DFT results

Mg2SeTe in P4/mmm / GGA-PBEsol / electron band mass: 0.24 m_e
LuAlNb$_{2}$O$_{8}$ in Cm / GGA-PBEsol / enthalpy of formation: -2.95 eV per atom
Ba$_{2}$TiFeO$_{6}$ in Fm-3m / PET-OMat-S (machine-learned potential) / v$_{L}$ (polycrystal): 6.190 km/s / polycrystalline shear wave velocity: 3.469 km/s / elastic Debye temperature θ$_{D}$: 484.7 K
Cs$_{2}$KH$_{6}$N$_{3}$ in Cm / PET-OMat-S (machine-learned potential) / enthalpy of formation: -0.38 eV per atom
Zr$_{5}$NbC$_{2}$N$_{4}$ in P-6m2 / r²SCAN / bulk resistivity at room temperature: 30.9 uOhm cm
Al$_{7}$P$_{2}$As$_{5}$ in R3m / GGA-PBEsol / bulk modulus B$_{0}$: 76 GPa
Hf$_{2}$TaN$_{2}$ in R-3m / r²SCAN / density of states within about 0.2 eV of the Fermi energy: 0.331 states/eV per atom / direction-averaged ω$_{p}$: 5.199 eV / free-carrier plasma energy in the ab plane: 4.277 eV / Drude plasma frequency for light polarized along c: 6.671 eV / ρ × λ (directional average): 11.73 10⁻¹⁶ Ω m² / basal-plane ρλ: 16.10 10⁻¹⁶ Ω m²
Sc$_{4}$In$_{3}$N$_{7}$ in R3m / BEEF-vdW / cell volume per atom: 12.2 Å3/atom